{"formula": "C", "sg": "Fd3̄m", "case": "periodically ordered alloy containing 1 Sn_C per 16 C lattice sites, charge-neutral C₁₅Sn cell with F4̄3m symmetry", "xc": "DFT-r2SCAN", "remark": "good to about 1 Å³", "volume change per Sn atom relative to the pure host [Å3]": 20.9}